Simulation summary

Compound  Symmetry  Case  Method  Remark  Result
gas-phase negative ion formation via e⁻ + AlBrI → AlI + Br⁻  -  -  r2SCAN-D4//ωB97X-D3(BJ)  not checked against measurements  thermodynamic threshold (T = 0 K) -0.56 eV
*Rh(CH₂CHCH₂)₂ → *Rh(CH₂CHCH₂)(CH₂CHCH) + *H over Rh(111)  -  -  rev-vdW-DF2  this method puts whole depositions too far uphill  reaction energy relative to isolated adsorbed species, without coadsorbate interactions -0.50 eV
GaAs:Cd (F-43m, N_Cd = 3.4×10²⁰ cm⁻³, 1.56% of Ga sites)  -  without spin-orbit coupling, periodic arrangement of neutral dopant atoms, undoped bulk r2SCAN cell dimensions  LAK on r2SCAN geometries  not checked against measurements  valence band edge shift due to doping (lowest split component) -0.390 eV; lowest-sublevel spectral weight of the split valence band edge Ev 9 %; doping-induced shift of the second-lowest sublevel of the split valence band edge 0.082 eV; spectral weight in the next-to-lowest level arising from valence band edge splitting 90 %
gaseous C6H5Br  -  name: bromobenzene  B2GP-PLYP-D3(BJ)//ωB97X-D3(BJ)  -  vertical ionization potential 9.03 eV; adiabatic IE 8.87 eV
gas-phase dissociative electron attachment e⁻ + Nb(NtBu)Cl3 → NbCl3⁻ + NtBu  -  -  PBE0-D3(BJ)//ωB97X-D3(BJ)  not checked against measurements  thermodynamic threshold (T = 0 K) 3.38 eV
TiN  Fm3̄m, No. 225  Zn at the N position (Zn_N)  r2SCAN  not checked against measurements  defect formation energy of dissolved Zn, chemical potentials set by bulk Zn and N₂ 7.42 eV
ordered Hf₀.₅Zr₀.₅O₂  P1̄, No. 2  Mg at the Hf position (Mg_Hf), chemically ordered alloy  r2SCAN with HSE06 band edges + a polaron self-interaction correction  a charge may not be stable; the host's gap may be too narrow; the carriers probably lie mostly on the host's atoms  acceptor ionization energy (0/-) 1.13 eV; (0/-) acceptor level below the conduction band 4.25 eV; (-/2-) double acceptor level above the valence band 1.20 eV; (-/2-) double acceptor level below the conduction band 4.17 eV
a 6-atom Ir cluster on bare NiAl(110)  -  lowest heaped or upright form  r2SCAN+rVV10  -  min. d(Ir–Ir), intracluster 2.51 Å; nearest-neighbor distance to a surface Al atom 2.40 Å; sum of the Bader charges of the cluster atoms -4.17 e; cluster-projected net spin moment, Hirshfeld scheme 3.0 Bohr magnetons; adhesion energy relative to the free cluster frozen in its supported geometry (positive = bound) 16.30 eV
amorphous Ga-Zn oxide (Ga:Zn = 1:2)  -  O atom (bonded to 1 Ga and 3 Zn; 2.98 Å from the defect) at an O vacancy holding one H (charge +1; as H on metal; the missing O was bonded to 2 Ga and 1 Zn; nearest metals Ga at 1.7 Å, Zn at 2.9 Å, Ga at 3.0 Å, Zn at 3.4 Å and Zn at 3.4 Å)  r2SCAN  not checked against measurements; a learned potential made the glass; without the cell's charged background, about 0.2 eV higher per unit of positive charge; with the core hole its sign may differ  O 1s XPS binding energy shift (initial-state approximation) referenced to the mean of all O sites in the defect-free film 0.17 eV; initial-state ΔBE(O 1s) vs. the same atom without the defect -0.16 eV
4H-SiC  P63mc  C on Si's site next to a vacancy of Si, 4H polytype, charge -3, spin 1/2, on the hexagonal site of Si and the quasi-cubic site of Si, about Cs symmetry  PBEsol on HSE06 geometries  -  net unpaired spin on all carbon atoms combined 0.93 electrons; net unpaired spin on all silicon atoms combined 0.07 electrons
ionization equilibrium [Si(C₄H₄O₆)(OH)₃]⁻ ⇌ H⁺ + [Si(C₄H₃O₆)(OH)₃]²⁻ in water  -  ligand, in any protonation state: L-tartrate  PBE0-D3(BJ)/SMD//B3LYP-D4 with no outer waters and a literature proton hydration energy  the same calculation in ωB97M-V/SMD missed its lab check; the method's mean absolute error on like measurements is 4.1 log units  acid ionization constant (pK_a) at 25 °C 5.4
hydrogenated amorphous silicon nitride (SiN:H) with 20% H (modelled as Si44N62H26)  -  one triplet O2 molecule, at one cell's bottleneck, in a ring of 7 Si and 7 N atoms, centred 1.92 Å from the nearest atom of the undisturbed glass, closest contact O to H 2.18 Å  r2SCAN+rVV10  the glass is a bond-switching model; the search can miss sites where the gas takes an electron or reacts; for the intact gas, which may also react with the glass; the gas is partly an ion, which semilocal DFT favours  jump length across the barrier 5.8 Å; Δr_max of the glass atoms (initial to final state of the jump) 0.7 Å; migration energy Em for that individual jump from its shallower side, computed with coarser settings 1.15 eV; single-jump Ea from the more stable side (coarser settings) 1.67 eV
monoclinic HfO2  P21/c  vacancy of O, on the O site with 4 Hf neighbours at a mean 2.20 Å, net spin 1 μB at charge +1 and 0 μB at charge 0, in a metastable form at charge +1  HSE06  -  (+/0) donor level above the valence band 3.67 eV; donor ionization energy (+/0) 2.04 eV
decomposition of adsorbed CHCHO to adsorbed HCO and adsorbed CH on the Ni(111) surface  -  -  RPBE//rev-vdW-DF2  -  activation barrier relative to the adsorbed reactant 0.85 eV
water-solvated [FeCl(OH)(H₂O)₄] complex  -  octahedral geometry, quintet state  B3LYP-D4/C-PCM with no outer waters  -  bond distance R(Fe–Cl) 2.440 Å; iron–hydroxide bond length 1.951 Å; shortest Fe–O(aqua) bond length 2.253 Å; longest Fe–O(H2O) bond 2.294 Å
uncovered Ru(0001) surface  -  reaction F* + BF2* → BF3 (ligand's removal by a reducing agent's fragment; following BF3 → BF2* + F*; the grafted B is bonded to one Ru of the surface), 1.01 nm² surface cell  r2SCAN+rVV10  not checked against measurements  reaction barrier 0.23 eV; reverse activation energy from the adsorbed products 0.64 eV; overall kinetic barrier for reaction and desorption (largest cumulative climb between any state and a later one) 0.37 eV
1,2,4-triazole adsorbed on amorphous SiO2 with 2.1 OSiMe3 and 2.1 OH per nm²  -  coverage 0.69 per nm², intact  HSE06-D3//r2SCAN+rVV10  not checked against measurements; distant slab atoms move, so it may depend on the cell's size; one small patch, and a learned potential made the glass; the surface is metastable, as it has a lower form  adsorption energy (negative if bound) -0.82 eV
reaction intermediate of TaF₅ + AlH₃ → TaHF₄ + AlH₂F (ligand exchange, gas phase)  -  singlet state, after bond formation but before bond cleavage  ωB97X-D3(BJ)  -  aluminum–fluorine distance for the bond that the reaction forms 1.82 Å; Mayer bond order of the Al–F bond formed in the reaction 0.57
gas-phase reaction SbCl2(NEtMe) → SbCl2 + NEtMe  -  -  ωB97M(2)//PBE0-D3(BJ)  not checked against measurements  ΔH_diss(298 K) of the bond 244.2 kJ mol⁻¹
SiBr₂Cl₂ adsorbed on the Si-terminated TiSi(210) surface (b < c < a)  -  -  r2SCAN+rVV10//rev-vdW-DF2  the same calculation in rev-vdW-DF2 missed its lab check  adsorption energy E_ads (negative = bound) -0.72 eV; E_form using HCl, SiH₄, HBr and H₂ gases as references -3.93 eV
interstitial H in amorphous In-W oxide (In:W = 5:1)  -  charge -1, as a hydroxyl whose O is bonded to In at 2.19 Å, In at 2.21 Å, In at 2.32 Å, with the next O 1.83 Å from H  r2SCAN  a learned potential made the glass; this method's wavenumbers just missed their lab check  harmonic vibrational frequency of the O-H stretch 3397 cm⁻¹; O–H distance 0.983 Å; Bader charge on H 0.62 e
gas-phase negative ion formation via e⁻ + CFCl₂Br → CFCl₂ + Br⁻  -  -  B2GP-PLYP-D3(BJ)//ωB97X-D3(BJ)  not checked against measurements  thermodynamic threshold (T = 0 K) -0.80 eV
Sb/1H-MoS₂ free-standing monolayer with a four-S vacancy cluster made of two adjacent empty columns (one Sb atom)  -  -  RPBE on r2SCAN+rVV10 geometries  not checked against measurements; leaving the opening costs more  through-sheet diffusion barrier from where the atom lands 3.14 eV
cleavage of the Si–O bond in the borosilicate glass model cluster SiF₃–OB(OH)₂ by aqueous HF in the presence of H₃O⁺  -  microsolvated by 3 additional H2O, c(preassociated etchant) = 1 mol/L, associative path  ωB97M-V/SMD//B3LYP-D4  this method missed its lab check; the change with temperature is unreliable  effective activation Gibbs energy at 80 °C (maximum rise above the lowest preceding minimum, reactants included) 56.3 kJ mol⁻¹; per-bond log10 TST rate (rate in s⁻¹) for 1 M preassociated etchant at T = 80 °C 4.5